Simulation summary

At the PBEsol level, barium-doped Hf0.5Zr0.5O2 in the polar Pca2_1 phase, Ba on 3.12% of cation sites with compensating V_O on 1.56% of O sites ((001)-oriented film at -1% biaxial strain, single Zr16Hf15BaO63 special quasirandom structure) (remark: not checked against measurements) shows a calculated electronic band gap (counting any defect levels) of 3.84 eV.

According to PBEsol, wurtzite GaN with Zn on 16.7% of the cation sites and Si on 16.7% of the cation sites ((0001) film at -2% biaxial strain, one quasi-random Ga32Zn8Si8N48 cell, single domain) (remark: the same calculation in r2SCAN+rVV10 missed its lab check) has a piezoelectric modulus d33,f of a laterally clamped film along the surface normal of 1.20 pm/V.

According to harmonic transition-state theory on rev-vdW-DF2, the reaction Co(Cp)* → Co(cyclo[CCHCHCHCH])* + H* on Co(0001) (remark: this method missed its lab check on barriers) has a log₁₀ of the forward rate constant kf (s⁻¹) at 200 °C of 3.6, a log₁₀ of the forward rate constant kf (s⁻¹) at 300 °C of 5.3, a log₁₀ of the forward rate constant kf (s⁻¹) at 400 °C of 6.4 and a log10 of the reverse rate constant in s⁻¹ at 300 °C, per site at unit coverages of 5.6.

At the r2SCAN with half a core hole level, an O atom (neighbours Ga at 1.97 Å (which has 5 O), In at 2.06 Å (5 O), Ga at 2.17 Å (5 O), In at 2.22 Å (6 O)) in amorphous InGaZnO4 (defect-free quenched configuration #8, spectral broadening 1 eV, measured ZnO peak used as the energy calibration standard) (remark: not checked against measurements; a learned potential made the glass) shows an oxygen K-edge photoabsorption cross section at peak 1 of 2 of 1.58 Mb and a cross section at the 2nd of 2 maxima in the O K-edge NEXAFS of 0.87 Mb.

According to r2SCAN ΔSCF, the F_i–F_i pair in Ge (at the measured lattice, charge 0, atom: Ge with 4 Ge at 2.39 to 2.45 Å and 1 F at 2.65 Å, 2.6 Å from the defect) (remark: such values missed their lab check; one k-point can split like atoms by about 0.3 eV) has a Ge 2p XPS chemical shift relative to the defect-free host of -0.20 eV, an initial-state contribution to the Ge 2p core-level shift relative to the perfect crystal of -0.16 eV and a final-state contribution to the Ge 2p core-level shift relative to the perfect crystal of -0.04 eV.

At the transition-state theory on optB88-vdW//r2SCAN+rVV10 level, the reaction MoO2Cl2 → MoOCl2* + O* at a full inhibitor layer of CF3COOH (bound by CF3COOH → C2OF3* + O* + ½ H2; 3.9 per nm²) on Mo (110), bare (1.54 nm² supercell, gas pressure 10 Pa) (remark: not checked against measurements; its electronic state is in doubt; with estimated vibrations) shows an Arrhenius activation energy of the surface reaction starting from the adsorbed state at 400 °C of 0.37 eV, a log k (base 10, k in s⁻¹) for the surface reaction from the adsorbed state at 400 °C of 10.5, a log10 of the back-reaction rate constant in s⁻¹ at 400 °C of 12.2 and a log10 of the forward turnover frequency in s⁻¹ at 400 °C, neglecting the reverse reaction of 4.2.

According to DLPNO-CCSD(T)/CBS//B3LYP-D4 plus ωB97M-V/SMD solvation with no outer waters, [NbO(OH)3(H2O)2](aq) + C2H5NO2 ⇌ [NbO(C2H4NO2)(OH)2(H2O)](aq) + 2 H2O (ligand, in any protonation state: glycinate) (remark: not checked against measurements, and ωB97M-V/SMD's mean absolute error on binding constants is 8.1 log units) has a log K at 25 °C of 7.7.

At the binary-encounter-Bethe (BEB) theory on Hartree-Fock orbitals with an ωB97M-V threshold level, gaseous MoMeCl2 (name: dichloro(methyl)molybdenum) (remark: not checked against measurements; Hartree-Fock's electronic state may differ from DFT's) shows an ionization rate constant Kiz for Maxwellian electrons at Te = 2 eV of 2.9e-16 m³/s, an ionization rate constant Kiz for Maxwellian electrons at Te = 3 eV of 2.5e-15 m³/s, an ionization rate constant Kiz for Maxwellian electrons at Te = 5 eV of 1.8e-14 m³/s and an ionization rate constant Kiz for Maxwellian electrons at Te = 10 eV of 9.4e-14 m³/s.

At the ωB97M-V//ωB97X-D3(BJ) level, H atom loss from gas-phase SiH2(PH3)⁻ to give SiH(PH3)⁻ (remark: not checked against measurements) shows a dissociation energy at 0 K of 2.64 eV.

At the LC-ωPBE-D3(BJ)/SMD//B3LYP-D4 level, H2O2 + GeF(OH)2(SiH3) → H2O + GeF(OH)2(OSiH3) (in water) (undissociated species, c = 1 mol/L, pure H2O as implicit solvent only) (remark: checked against only a few measurements) shows a Gibbs free energy of reaction at 25 °C of -428.2 kJ mol⁻¹.

At the optB88-vdW//r2SCAN+rVV10 level, the reaction C4H9S* + H2O → BuSH + OH* at a full inhibitor layer of butanethiol (bound by BuSH → C4H9S* + ½ H2; 5.6 per nm²) on bare TiN(100) (1.78 nm² cell) (remark: r2SCAN+rVV10 missed its lab check on layers' densities and losses) shows a transition-state level, with the zero of energy at the separated reactants of -0.53 eV, a ΔE, separated reactants → adsorbed products of -0.69 eV, an energy of the separated products relative to the separated reactants of 0.30 eV, a reaction energy including product desorption, relative to the separated reactants, with the surface annealed of 0.12 eV and a ΔE_des (gaseous product) of 0.99 eV.

According to PBE0-D3(BJ)/SMD//B3LYP-D4, the aqueous cleavage of the Si-O bond of Si(OH)3-OH by HF with acetic acid (3 additional explicit water molecules, 1 M preassociated etchant, associative pathway) (remark: this method missed its lab check; in ωB97M-V/SMD it lies below a neighboring minimum, so is no barrier from that side) has a relative free energy of the second transition structure (H transfer) at 25 °C, with the sum of the isolated reactants set to zero of 26.4 kJ mol⁻¹.

According to r2SCAN+rVV10, SiF4 on the bare (110) surface of rutile SnO2 (adsorbed as the whole molecule, 0.78 per square nanometre) (remark: at best metastable, as a reacted form is lower in r2SCAN+rVV10) has a total Bader charge summed over the adsorbate atoms, net of nuclear charge of -0.02 e and an E_vac(after adsorption) − E_vac(before adsorption) of 0.72 eV.

According to CCSD(T)//ωB97X-D3(BJ), the gas-phase ion-pair process e⁻ + SnCl(NH2)2 → SnCl(NH2)⁺ + NH2⁻ + e⁻ (remark: not checked against measurements) has a minimum energy thermochemically required for the reaction at 0 K of 9.53 eV.

At the r2SCAN level, germanium-doped P6₃mc ZnO with 1.39% substitution on the zinc sublattice (5.9×10²⁰ dopant atoms/cm³) (periodically repeated neutral dopants, lattice constants fixed at the undoped r2SCAN values, no SOC) (remark: the same calculation in HSE06 missed its lab check) shows an optical effective mass along the c axis (undoped host, rigid bands, same electron concentration) of 0.457 mₑ and an optical effective mass for E ⊥ c (pure host, rigid bands, equal electron count) of 0.477 mₑ.

According to HSE06 on r2SCAN geometries, InGaZnO4 (R3m) containing 3.1×10²¹ cm⁻³ of Zr_Ga defects (25% of Ga sites) (non-SOC calculation, crystal with distinct Ga and Zn layers, ordered array of charge-neutral dopants, undoped lattice constants from r2SCAN) (remark: this method missed its lab check) has a calculated Δ(EC − EV) of the pristine host with the same density n of jellium-compensated electrons of -0.244 eV, a shift of the absorption edge to higher energy in the dopant-free host with the same number of extra electrons in jellium of 1.878 eV, an optical effective mass of the undoped host with the same number of electrons added in a jellium background of 0.610 mₑ and an unscreened Drude plasma energy with the dopants replaced by jellium at the same free-electron density of 2.63 eV.

At the harmonic transition-state theory on r2SCAN+rVV10//rev-vdW-DF2 level, *Mo(HI)(NH)I2 → *Mo(NH)I2 + *HI on β-Mo2N(001) (Mo/N-terminated) (remark: the same calculation in rev-vdW-DF2 missed its lab check on barriers; a bond is so stretched that an adsorbate may be little more than its pieces; the program warned about an electronic state; the path may not begin at the reactant's pose; only an estimate, as no saddle converged) shows a log₁₀ of the forward rate constant kf (s⁻¹) at 200 °C of 11.0, a log₁₀ of the forward rate constant kf (s⁻¹) at 300 °C of 11.3 and a log₁₀ of the forward rate constant kf (s⁻¹) at 400 °C of 11.5.

At the ωB97M-V/SMD//B3LYP-D4 with 12 explicit outer waters level, the ligand-exchange equilibrium [Sb(OH)4]⁻ + HF ⇌ [SbF(OH)3]⁻ + H2O in water (remark: not checked against measurements, and ωB97M-V/SMD's mean absolute error on binding constants is 1.8 log units) shows a log K at 25 °C of 9.6 and a standard reaction free energy ΔG° at 25 °C of -54.9 kJ mol⁻¹.

According to PBE0-D3(BJ)//ωB97X-D3(BJ), the gas-phase electron-impact dissociative ionization e + Si(NH2)4 → Si(NH2)3⁺ + NH2 + 2e (remark: not checked against measurements) has a minimum energy thermochemically required for the reaction at 0 K of 10.06 eV.

At the ωB97M-V/SMD//B3LYP-D4 with 12 explicit outer waters plus a DLPNO-CCSD(T) correction found without them level, the ligand-exchange equilibrium [MoO3(OH)]⁻ + C2H5NO2 ⇌ [MoO3(C2H4NO2)]⁻ + H2O in water (ligand, in any protonation state: acetohydroxamate) (remark: not checked against measurements, and ωB97M-V/SMD's mean absolute error on binding constants is 1.8 log units) shows a log K at 25 °C of 5.8.

According to r2SCAN+rVV10, the etch step ClF3(g) → ClF2 (on 1 O) + F (on 1 Mo) (ClF3 breaking its Cl-F bond) on bare α-MoO3(010) (1.29 nm² cell) (remark: the slab may be too thin) has a TS Bader partial charge on the reacting Cl atom of 1.31 e and a TS Bader partial charge on the reacting F atom of -0.62 e.

At the ωB97X-D3(BJ) level, the transition state of the gas-phase insertion SiH4 + GeH2 → GeH3SiH3 (singlet path) shows an unsigned imaginary frequency νi of 436 cm^-1 and a Hirshfeld charge of the first reactant fragment of 0.05 e.

At the RPBE-D3//r2SCAN+rVV10 level, AlCl3 adsorbed on α-cristobalite SiO2(101) with 4.9 F per nm² (coverage 0.61 per nm², intact) (remark: not checked against measurements) shows a ΔE_ads relative to ½ Al2Cl6(g) of 0.08 eV.

At the ωB97M-V//ωB97X-D3(BJ) level, the gas-phase reaction HfCpCl3 + SiCl(OSiH3)3 → HfCl4 + Si(OSiH3)3(cyclo[CHCHCHCHCH]) (second reactant: a molecular model of a chloride; surface modeled: silica) shows an Eckart tunneling correction factor for the highest transition state at 100 °C of 1, an Eckart tunneling correction factor for the highest transition state at 200 °C of 1, an Eckart tunneling correction factor for the highest transition state at 300 °C of 1 and an Eckart tunneling correction factor for the highest transition state at 400 °C of 1.

At the r2SCAN+rVV10 level, the band of the skeletal bend at NH bonded to C and two Cu (mixed with the bend of NH bonded to C and two Cu; one mode per cell) at the reacting site after the step aniline → NHPh* + H* (aniline dissociates at a bond to H) on bare Cu(111) (0.9 nm² cell) (remark: not checked against measurements; the product may have lower forms) shows an IR intensity per cell with the field normal to the surface of 0.7 km/mol.

At the ωB97M-V//r2SCAN+rVV10 level, the reaction Al* + 3 F* + 2 NH3(g) → Al vacancy + AlF(NH2)2(g) + 2 HF(g) at a top Al atom (originally bonded to 5 F) on α-AlF3(01-12) at the pentacoordinated surface site (in-plane supercell area: 1.92 nm2) (remark: r2SCAN+rVV10 missed its lab check on which materials etch) shows an overall reaction energy per atom removed of 7.27 eV.

According to optB88-vdW//r2SCAN+rVV10, the reaction C2H3O2* + H2O → AcOH + OH* at a full inhibitor layer of acetic acid (bound by AcOH → C2H3O2* + ½ H2; 7.6 per nm²) on Ru (0001), bare (1.57 nm² periodic slab model) (remark: r2SCAN+rVV10 missed its lab check on layers' densities and losses; includes a rearrangement of the surface) has an activation barrier relative to the adsorbed state of 1.21 eV.

At the B2GP-PLYP-D3(BJ)//ωB97X-D3(BJ) level, gaseous HfH2 (name: hafnium dihydride) (remark: not checked against measurements) shows a vertical IP of 7.21 eV and an adiabatic ionization energy of 6.96 eV.

At the DD-PBE0 on HSE06 geometries level, the point defect Ru_i in Si (charge +1, spin 1/2, about D2d symmetry, nucleus: Ru with 10 Si at 2.44 to 2.77 Å, part of the defect and with the most spin) shows an atomic spin population (Voronoi partitioning) of 0.481 electrons.

According to ωB97M-V with measured sublimation enthalpies and rev-vdW-DF2's formation energy of the solid, the reaction RuH2(PF3)4(g) + 1/2 [Al(N(CH3)2)3]2(g) → RuAl(s) + 3/2 HN(CH3)2(g) + 4 PF3(g) + 3/2 CH3NCH2(g) + H2(g) (remark: this method missed its lab check) has a reaction enthalpy at 298 K of 4.35 eV.

At the r2SCAN level, wurtzite GaN with 25% Mg and 12.5% Ta on the cation sublattice (zero external stress, single Ga30Mg12Ta6N48 SQS cell, lowest-lying free (unconstrained) switching path found, 48-f.u. cell) (remark: not checked against measurements) shows a ΔEsw (switching barrier) of 74.5 meV per formula unit.

At the PBEsol + Boltzmann transport with a constant mean free path level, CaAl2Ge2 (P-3m1, No. 164) (relaxed using the r2SCAN functional) (remark: not checked against measurements) shows an orbital MR (B ⊥ I, Bλ = 100 T nm, three-axis average) of 3.1 %, an orbital MR (B ⊥ I, Bλ = 1000 T nm, three-axis average) of 99 %, a longitudinal Lorentz-force magnetoresistance Δρ/ρ0 (three-axis mean, B × mean free path = 100 T nm) of 1.0 % and a longitudinal Lorentz-force magnetoresistance Δρ/ρ0 (three-axis mean, B × mean free path = 1000 T nm) of 16 %.